Calculated properties

Calculations on Ga1 In1 S6 Zn3 in R3m, rhombohedral with PBEsol (remark: doubtful: the cells may differ in a second way, such as a distortion that only some of them made, so their differences needn't come from the stated change) yield a heat of formation of -0.69 eV/atom.
Calculations on Se1 Sn1 Te1 Zn1 in Pm, monoclinic with PBEsol yield a heat of formation of -0.30 eV/atom.
With PBEsol, we obtain for Mg2Cd2Zn2Te5Se in Pm a heat of formation of -0.57 eV/atom.
Calculations on ordered Hf0.25Zr0.75Pd2 in Immm, orthorhombic with PET-MAD-S 1.6 (machine-learned potential) yield a heat of formation of -0.80 eV/atom.
With LDA+SOC, we obtain for Cs2 Mg1 Pb1 Te4 in I-42m, tetragonal a heat of formation of -0.70 eV/atom.
With HSE06, we obtain for ordered Si1.5Ge1.5N4 in R-3m, rhombohedral a heat of formation of -0.54 eV/atom.
Calculations on ordered Cd2Se0.5S0.5Po in I-4, tetragonal with HSE06 yield a heat of formation of -0.57 eV/atom.
With r2SCAN+SOC, we obtain for Hg1 In1 Sc2 in Fm-3m, cubic a heat of formation of -0.56 eV/atom.
With HSE06, we obtain for As1 Ca1 Rh1 in P-6m2, hexagonal (remark: doubtful: it includes the strain energy of another functional's geometry) a heat of formation of -0.95 eV/atom.
With PET-OMat-S (machine-learned potential), we obtain for Cs1 Te3 V1 in C222_1, orthorhombic a heat of formation of -0.57 eV/atom.
With PBEsol, we obtain for P2 Pd1 Pt1 Sr2 in Pc, monoclinic a heat of formation of -1.07 eV/atom.
Calculations on MnNi5P in P4/mmm with AM05 (remark: doubtful: it includes the strain energy of another functional's geometry) yield a heat of formation of -0.32 eV/atom.
With HSE06, we obtain for Ag1 Li1 Nb1 O6 Ta1 in R3, rhombohedral a heat of formation of -2.35 eV/atom.
Calculations on As1 Bi1 Ca1 O6 in P312, trigonal with RPA@r2SCAN yield a heat of formation of -1.73 eV/atom.
With SCAN+rVV10, we obtain for In2Sb2SeSTe4 in Cm a heat of formation of -0.29 eV/atom.
Calculations on Ba1 La1 in P-6m2, hexagonal with HSE06 yield a heat of formation of 0.22 eV/atom.